Computed values

1. aqueous conversion of [In(C3H2O4)3]³⁻ (octahedral, singlet, ligand bound by 6 carboxyl O) to [In(C3H2O4)3(H2O)]³⁻ (octahedral, singlet, ligand bound by 5 carboxyl O), balanced by liquid water; ligand, in any protonation state: malonate: PBE0-D3(BJ)/SMD//B3LYP-D4 with no outer waters (remark: not checked against measurements) standard Gibbs free energy change at 25 °C 27.0 kJ mol⁻¹
2. aqueous conversion of [Mn(SO4)(OH)(H2O)4]⁻ (distorted octahedral, sextet, ligand bound by 1 sulfuryl O) to [Mn(SO4)(OH)(H2O)2]⁻ (tetrahedral, sextet, ligand bound by 1 sulfuryl O), balanced by liquid water; ligand, in any protonation state: sulfate: PBE0-D3(BJ)/SMD//B3LYP-D4 with no outer waters (remark: not checked against measurements) standard Gibbs free energy change at 25 °C -5.8 kJ mol⁻¹
3. the aqueous conversion of [Zr(C3H4O3)(H2O)6]²⁺ (square antiprismatic, singlet, ligand bound by 1 alcohol O and 1 carboxyl O) to [Zr(C3H5O3)(OH)(H2O)4]²⁺ (pentagonal bipyramidal, singlet, ligand bound by 1 alcohol OH and 1 carboxyl O, protonated at coordinated alcohol O), balanced by liquid water; ligand, in any protonation state: L-lactate: PBE0-D3(BJ)/SMD//B3LYP-D4 with no outer waters (remark: not checked against measurements) standard Gibbs free energy change at 25 °C -5.5 kJ mol⁻¹
4. aqueous conversion of [Ge(C2H4O2)(OH)(H2O)]⁺ (distorted trigonal pyramidal, singlet, ligand bound by 1 carboxyl O, protonated at carboxyl O) to [Ge(C2H4O2)(OH)(H2O)2]⁺ (seesaw, singlet, ligand bound by 1 carboxyl O, protonated at carboxyl O), balanced by liquid water; ligand, in any protonation state: acetate: r2SCAN-D4/SMD//B3LYP-D4 with no outer waters (remark: not checked against measurements) standard Gibbs free energy change at 25 °C 12.0 kJ mol⁻¹
5. aqueous conversion of [Mg(C3H2O4)(OH)(H2O)3]⁻ (octahedral, singlet, ligand bound by 2 carboxyl O) to [Mg(C3H2O4)(OH)(H2O)2]⁻ (trigonal bipyramidal, singlet, ligand bound by 2 carboxyl O), balanced by liquid water; ligand, in any protonation state: malonate: ωB97M-V/SMD//B3LYP-D4 with no outer waters (remark: not checked against measurements) standard Gibbs free energy change at 25 °C -5.7 kJ mol⁻¹
6. aqueous conversion of [Co(NO3)2(H2O)4]⁺ (octahedral, singlet, ligand bound by 2 O) to [Co(NO3)2(H2O)3]⁺ (octahedral, singlet, ligand bound by 3 O), balanced by liquid water; ligand, in any protonation state: nitrate: r2SCAN-D4/SMD//B3LYP-D4 with no outer waters (remark: not checked against measurements) standard Gibbs free energy change at 25 °C 7.2 kJ mol⁻¹
7. aqueous conversion of [Sc(H2PO4)2(H2O)4]⁺ (octahedral, singlet, ligand bound by 2 phosphoryl O, protonated at phosphoryl O ×4) to [Sc(H2PO4)2(H2O)5]⁺ (capped trigonal prismatic, singlet, ligand bound by 2 phosphoryl O, protonated at phosphoryl O ×4), balanced by liquid water; ligand, in any protonation state: phosphate: LC-ωPBE-D3(BJ)/SMD//B3LYP-D4 with no outer waters (remark: not checked against measurements) standard Gibbs free energy change at 25 °C 14.8 kJ mol⁻¹
8. aqueous conversion of [MoO(C5H7O2)(OH)2(H2O)] (distorted octahedral, doublet, ligand bound by 2 carbonyl O) to [MoO(C5H7O2)(OH)2] (square pyramidal, doublet, ligand bound by 2 carbonyl O), balanced by liquid water; ligand, in any protonation state: acetylacetonate: PBE0-D3(BJ)/SMD//B3LYP-D4 with no outer waters (remark: not checked against measurements) standard Gibbs free energy change at 25 °C -9.7 kJ mol⁻¹